Simulation summary

* Ag2Zn in I4/mmm, +2.4% biaxial strain in the (100) plane: DFT (PBEsol) lowest optical phonon at the zone centre (negative if imaginary) 79.24 cm⁻¹
* CaZnGe in P4/nmm: DFT (PBEsol) lowest optical phonon at the zone centre (negative if imaginary) 84.97 cm⁻¹
* trigonal GaAl2N3 in P3m1, at 4.5 gigapascals: r2SCAN meta-GGA lowest optical phonon at the zone centre (negative if imaginary) 149.4 cm⁻¹, mean lattice thermal conductivity at 300 K 159.1 W/(m K), lattice thermal conductivity across the c axis at 300 K 190.8 W/(m K), lattice thermal conductivity along the c axis at 300 K 95.81 W/(m K), mean lattice thermal conductivity at 300 K with a single isotope of each element 169.3 W/(m K)
* cubic NaAuTe in F-43m: AM05 lowest optical phonon at the zone centre (negative if imaginary) 56.79 cm⁻¹